First-principles data

Task: estimate the r2SCAN+rVV10 result for SF4 adsorbed on bare TiN(100) (coverage 0.86 per nm², reacted: split into SF (on Ti) and 3 × F (on Ti), 3 S-F bonds opened) (remark: this method missed its lab check).
Answer: energy change on reactive adsorption of the gas-phase molecule (negative if exothermic) -8.20 eV

Q: What does r2SCAN+rVV10 give for AlEt3 adsorbed on amorphous SiO2 with 4.1 Si-CH3 per nm² (coverage 0.69 per nm², reacted: split into AlC4H10 (on O) and C2H5 (on Si), 1 Al-C bond opened) (remark: not checked against measurements; one small patch, and a learned potential made the glass; counts from the monomer, though the vapour can be largely dimers; other products may be lower)?
A: The energy change on reactive adsorption of the gas-phase molecule (negative if exothermic) is -1.77 eV.

Q: What does r2SCAN+rVV10 give for H2S(ads) on bare monoclinic-phase ZrO2(-111) (coverage 0.75 per nm², reacted: split into SH (on Zr) and H (on O), 1 S-H bond opened) (remark: not checked against measurements; other products may be lower)?
A: The energy change on reactive adsorption of the gas-phase molecule (negative if exothermic) is -1.52 eV.

Task: estimate the rev-vdW-DF2 result for SiH2(NMe2)2 adsorbed on bare RuAl(110) (coverage 1.00 per nm², reacted: split into SiC4H12N2 (on Al and Ru) and 2 × H (on Ru), 2 Si-H bonds opened) (remark: the same calculation in r2SCAN+rVV10 missed its lab check; other products may be lower).
Answer: energy change on reactive adsorption of the gas-phase molecule (negative if exothermic) -3.66 eV

Task: estimate the vdW-DF2 result for GaMe3 adsorbed on bare Rh(111) (coverage 1.01 per nm², reacted: split into GaCH3 (on Rh) and 2 × CH3 (on Rh), 2 Ga-C bonds opened) (remark: the same calculation in r2SCAN+rVV10 missed its lab check).
Answer: energy change on reactive adsorption of the gas-phase molecule (negative if exothermic) -1.93 eV

Q: What does rev-vdW-DF2 give for BuOH adsorbed on bare θ-TaN(0001), ending in Ta (coverage 1.12 per nm², reacted: split into C4H9O (on Ta) and H (on Ta), 1 O-H bond opened) (remark: the same calculation in r2SCAN+rVV10 missed its lab check; the surface is metastable, as it has a lower form; other products may be lower)?
A: The energy change on reactive adsorption of the gas-phase molecule (negative if exothermic) is -3.66 eV.

Task: estimate the ωB97M-V//r2SCAN+rVV10 result for SiH3 on Si(100)-(2×1) bearing an OH–H pair on every dimer in the same-side (non-alternating) arrangement along the row (coverage 0.85 per nm², reacted: SiOH4 (with OH from the surface, unbound)) (remark: not checked against measurements; other products may be lower).
Answer: energy change on reactive adsorption of the gas-phase molecule (negative if exothermic) -1.09 eV

Task: estimate the rev-vdW-DF2//r2SCAN+rVV10 result for SiH3(NiPr2)/fluorinated β-Ga2O3(010) (F_t 2.9 nm⁻², F_br 8.7 nm⁻²) (coverage 0.73 per nm², reacted: split into SiC6H16N (on F) and H (on Ga), 1 Si-H bond opened) (remark: not checked against measurements; the surface is metastable, as it has a lower form; other products may be lower).
Answer: energy change on reactive adsorption of the gas-phase molecule (negative if exothermic) -1.90 eV

Task: estimate the rev-vdW-DF2//r2SCAN+rVV10 result for ZnMe2 adsorbed on bare Ge(100), with buckled dimers (p(2×2)) (coverage 0.78 per nm², reacted: split into ZnCH3 (on Ge) and CH3 (on Ge), 1 Zn-C bond opened) (remark: the same calculation in r2SCAN+rVV10 missed its lab check; other products may be lower).
Answer: energy change on reactive adsorption of the gas-phase molecule (negative if exothermic) -1.62 eV

Task: estimate the RPBE-D3//r2SCAN+rVV10 result for OH adsorbed on amorphous Al2O3 with 7.2 OH per nm² (coverage 0.90 per nm², reacted: OH2 (with H from the surface, on Al)) (remark: not checked against measurements; one small patch, and a learned potential made the glass; the surface is metastable, as it has a lower form; other products may be lower).
Answer: energy change on reactive adsorption of the gas-phase molecule (negative if exothermic) -1.42 eV

Q: What does rev-vdW-DF2//r2SCAN+rVV10 give for EtNH2 adsorbed on hydroxylated anatase TiO2(001), with 4.7 terminal OH per nm² (coverage 0.78 per nm², reacted: C2H8N (with H from the surface, unbound)) (remark: not checked against measurements; the real surface's reconstruction is left out; other products may be lower)?
A: The energy change on reactive adsorption of the gas-phase molecule (negative if exothermic) is -1.27 eV.

Q: What does RPBE-D3//r2SCAN+rVV10 give for SiMe3Cl adsorbed on hydroxylated bixbyite In2O3(111), with 3.4 bridging OH per nm² (coverage 0.56 per nm², reacted: split into SiC3H9 (on O) and Cl (on In), 1 Si-Cl bond opened) (remark: not checked against measurements; other products may be lower)?
A: The energy change on reactive adsorption of the gas-phase molecule (negative if exothermic) is -1.39 eV.